At the rev-vdW-DF2 level, a 5-atom Zn nanocluster on the Si(100)-(2×1) surface whose dimer atoms are each terminated by one H (most stable configuration found, no reaction with the surface) (remark: the same calculation in r2SCAN+rVV10 missed its lab check; another search's cluster is lower in this method) shows a per-atom dissociation energy of the supported cluster into isolated adatoms of 0.14 eV, a reaction energy for cluster(N) → cluster(N−1) + isolated adatom, all adsorbed of 0.37 eV, an E_f/atom, referenced to the bulk metal of 0.81 eV, a binding energy per atom relative to free atoms (positive = bound) of 0.29 eV and a fragmentation energy into adsorbed clusters of 3 and 2 atoms of 0.32 eV.